Calculated properties

Crystal & Case & Method & Remark & Result \\
\hline
pristine Ru(10-10) & reaction MoO2Cl2 → MoO2Cl* + Cl* at a full inhibitor layer of (dimethylamino)trimethylsilane (bound by SiMe3(NMe2) → SiC5H14N* + ½ H2; 2.2 per nm²), 0.92 nm² slab cell, gas phase at 10 Pa & transition-state theory on rev-vdW-DF2//r2SCAN+rVV10 & not checked against measurements; its electronic state is in doubt; r2SCAN+rVV10's magnetism here may be an artefact; the product can fall back, so it assumes a further step that takes 1 s; with estimated vibrations & log10 of net reaction events per site per second at 250 °C, disregarding competing reactions 0.6; log10 of net reaction events per site per second at 400 °C, disregarding competing reactions 0.5; log10 of net reaction events per site per second at 550 °C, disregarding competing reactions 0.4 \\
pristine W(110) & reaction C4H11Si* → C4H9* + H2Si* at a full inhibitor layer of butylsilane (bound by SiH3(nBu) → SiC4H11* + ½ H2; 4.7 per nm²), 1.48 nm² supercell & optB88-vdW//r2SCAN+rVV10 & r2SCAN+rVV10 missed its lab check on layers' densities and losses; a higher saddle may lie on the way & ΔE‡ 2.07 eV \\
amorphous SiO2 with 4.1 OH per nm² & trimethylgallium adsorbed on a full inhibitor layer of (dimethylamino)trimethylsilane (bound by SiMe3(NMe2) + H* → SiC3H9* + C2H7N; 2.8 per nm²), 1.45 nm² cell, gas at 10 Pa & transition-state theory on optB88-vdW//r2SCAN+rVV10 & not checked against measurements; one patch of a glass that a learned potential made; the slab has a lower form; with estimated vibrations & log10(equilibrium coverage) of the molecularly adsorbed species at 250 °C, as a fraction of sites and with reactions neglected -6.2 \\
amorphous HfO2 with 6.7 OH per nm² & tetrakis(dimethylamido)hafnium adsorbed on a full inhibitor layer of imidazole (bound by imidazole + OH* → C3H3N2* + H2O; 3.3 per nm²), 1.19 nm² cell & transition-state theory on r2SCAN+rVV10 & not checked against measurements; one patch of a glass that a learned potential made; with estimated vibrations & molecular desorption activation energy from the local Arrhenius slope at 250 °C 1.38 eV; log10(A_des / s⁻¹) for molecular desorption at 250 °C 21.7; log10 of the molecular desorption rate constant in s⁻¹ at 150 °C 5.2; log10 of the molecular desorption rate constant in s⁻¹ at 250 °C 8.4; log10 of the molecular desorption rate constant in s⁻¹ at 350 °C 10.5 \\
amorphous Al2O3 with 7.2×10¹⁴ OH/cm² & reaction [C2H3O2]* + MoO2(acac)2 → acac* + [C2H3O2]MoO2(acac)* (MoO2(acac)2 = bis(acetylacetonato)dioxomolybdenum) at a full inhibitor layer of acetic acid (bound by AcOH + OH* → C2H3O2* + H2O; 5.4 per nm²), less one molecule per cell,, 1.11 nm² slab cell, gas phase at 10 Pa & transition-state theory on ωB97M-V//r2SCAN+rVV10 & not checked against measurements; from a constrained structure, not a true saddle; one patch of a glass that a learned potential made; the reference layer relaxed to a lower form; the slab has a lower form; with estimated vibrations & log10(k/s⁻¹) from the adsorbed state at 250 °C -13.3 \\
bare Cu(110) & reaction C4H9S* → C4H8 + SH* at a full inhibitor layer of butanethiol (bound by BuSH → C4H9S* + ½ H2; 5.6 per nm²), 1.08 nm² cell & transition-state theory on optB88-vdW//r2SCAN+rVV10 & r2SCAN+rVV10 missed its lab check on layers' densities and losses; a surface atom is also pulled from its site; other bonds change too; with estimated vibrations & log10 of the back-reaction rate constant in s⁻¹ at 250 °C 6.5; Arrhenius activation energy of the gaseous product's desorption step, 250 °C 0.68 eV; log10 of the rate coefficient for desorption of the gaseous product in s⁻¹ at 250 °C 10.5 \\
clean (100)-oriented TiN surface & reaction [C6H6N]* + Si2Cl6 → Cl* + [C6H6N]Si(SiCl3)Cl2 at a full inhibitor layer of aniline (bound by aniline → C6H6N* + ½ H2; 4.5 per nm²), 1.78 nm² supercell & r2SCAN+rVV10 & - & reacting Si-N distance at the transition state 2.56 Å; reacting Cl-Ti distance at the transition state 3.14 Å; reacting Si-Cl distance at the transition state 2.12 Å \\
Si(100)-(2×1), with one OH and one H on each dimer, and every OH on the same side of the row & reaction Ru(tmm)(CO)3 → Ru(tmm)(CO)2* + CO (Ru(tmm)(CO)3 = tricarbonyl(trimethylenemethane)ruthenium), 1.18 nm² cell & r2SCAN+rVV10 & - & d_Ru-O (new bond, product state) 2.23 Å \\
Mo(110), with half a layer of O in threefold hollows (2×1) & reaction Ru(EtCp)2 → C14H17Ru* + H* (by C-H scission, on the surface's metal atoms; Ru(EtCp)2 = bis(ethylcyclopentadienyl)ruthenium) at a full inhibitor layer of (dimethylamino)trimethylsilane (bound by SiMe3(NMe2) → SiC3H9* + C2H6N*; 1.1 per nm²), less one molecule per cell,, 1.82 nm² cell & rev-vdW-DF2//r2SCAN+rVV10 & not checked against measurements & transition-state energy referenced to the reactants at infinite separation -0.13 eV; activation barrier relative to the adsorbed state 0.85 eV; increase in TS energy caused by the inhibitor, relative to the uninhibited surface, each at its best site 0.10 eV; reaction energy with the products still adsorbed, referenced to the separated reactants -0.91 eV \\
amorphous WO3 with 4.1 OH per nm² (a model of tungsten's native oxide), carrying the product of O-H* + Ru(EtCp)(NC4H4) → O-Ru(EtCp)* + pyrrole & reaction Ru(EtCp)* + H2 → RuH(EtCp)* + H* (with that H on an atom that held the fragment), 1.46 nm² slab cell, gas phase at 10 Pa & transition-state theory on optB88-vdW//r2SCAN+rVV10 & not checked against measurements; includes a rearrangement of the surface; one patch of a glass that a learned potential made; the product can fall back, so it assumes a further step that takes 1 s; the reference surface relaxed to a lower form & log10 of net reaction events per site per second at 150 °C, disregarding competing reactions -17.4; log10 of net reaction events per site per second at 250 °C, disregarding competing reactions -16.0; log10 of net reaction events per site per second at 350 °C, disregarding competing reactions -15.1; log10 of net reaction events per site per second at 450 °C, disregarding competing reactions -14.4 \\
β-Si3N4(0001) slab carrying 6.0 OH and 6.0 NH surface groups per nm² & reaction O-H* + Si(nPr)(OMe)3 → O-Si(nPr)(OMe)2* + MeOH (Si(nPr)(OMe)3 = trimethoxy(propyl)silane), 1.50 nm² slab cell, gas phase at 10 Pa & transition-state theory on rev-vdW-DF2//r2SCAN+rVV10 & this method missed its lab check on sticking probabilities; a lower path may exist; the slab has a lower form & log10 of net reaction events per site per second at 150 °C, disregarding competing reactions -6.7; log10 of net reaction events per site per second at 250 °C, disregarding competing reactions -6.2; log10 of net reaction events per site per second at 350 °C, disregarding competing reactions -5.8; log10 of net reaction events per site per second at 450 °C, disregarding competing reactions -5.5 \\
product state of O-H* + MoOF4 → O-MoOF3* + HF on hydroxylated monoclinic ZrO2(-111) (4.5 bridging OH nm⁻²) & reaction MoOF3* + H2 → MoHOF2* + HF, 1.33 nm² supercell & HSE06-D3(BJ)//r2SCAN+rVV10 & not checked against measurements; the saddle may be that of another motion & transition-state energy referenced to the reactants at infinite separation 0.98 eV \\
bare β-Mo2N(001) & MoCl5 adsorbed, 1.44 nm² supercell & RPBE//r2SCAN+rVV10 & not checked against measurements; its electronic state is in doubt; r2SCAN+rVV10's magnetism here may be an artefact; the slab has a lower form & adsorption energy of the intact molecule, negative when bound -4.41 eV \\
model native oxide of Mo: a-MoO3, 4.1 OH nm⁻² & reaction O-H* + Hf(MeCp)2Me2 → O-Hf(MeCp)Me2* + MeCpH (Hf(MeCp)2Me2 = dimethylbis(methylcyclopentadienyl)hafnium), 1.46 nm² slab cell, gas phase at 10 Pa & transition-state theory on optB88-vdW//r2SCAN+rVV10 & r2SCAN+rVV10 missed its lab check on sticking probabilities; an upper limit; from a constrained structure, not a true saddle; one patch of a glass that a learned potential made; with estimated vibrations & log10 of net reaction events per site per second at 150 °C, disregarding competing reactions 1.8; log10 of net reaction events per site per second at 250 °C, disregarding competing reactions 1.1; log10 of net reaction events per site per second at 350 °C, disregarding competing reactions 0.7; log10 of net reaction events per site per second at 450 °C, disregarding competing reactions 0.4 \\
Cu native-oxide surrogate, Cu2O(100) with 5.6 bridging OH per square nanometer & reaction O-[C6H11]* + HfCl4 → O-HfCl3* + [C6H11]Cl at a full inhibitor layer of 3-hexyne (bound by hexyne + H* → C6H11*; 2.8 per nm²), 1.43 nm² supercell & r2SCAN+rVV10 & an unconfirmed saddle & Bader charge of the reacting O atom at the transition state -1.17 e; Bader charge of the reacting C atom at the transition state 0.14 e; Bader charge of the reacting Hf atom at the transition state 2.57 e; Bader charge of the reacting Cl atom at the transition state -0.16 e \\
pristine Rh(111) & reaction RuO4 → RuO3* + O*, 0.99 nm² supercell & optB88-vdW//r2SCAN+rVV10 & not checked against measurements; its electronic state is in doubt; r2SCAN+rVV10's magnetism here may be an artefact & annealed-surface reaction energy, separated reactants to adsorbed products -3.60 eV \\
OH-terminated disordered RuO2 layer on Ru(0001) at 3.8 OH/nm², modelling native ruthenium oxide & bis(ethylcyclopentadienyl)ruthenium adsorbed on a full inhibitor layer of butylphosphonic acid (bound by BuPO3H2 + OH* → PC4H10O3* + H2O; 3.8 per nm²), less one molecule per cell,, 1.57 nm² slab cell, gas phase at 10 Pa & transition-state theory on r2SCAN+rVV10 & not checked against measurements; its electronic state is in doubt; one patch of a glass that a learned potential made; the reference layer relaxed to a lower form; with estimated vibrations & log10(equilibrium coverage) of the molecularly adsorbed species at 250 °C, as a fraction of sites and with reactions neglected -6.4 \\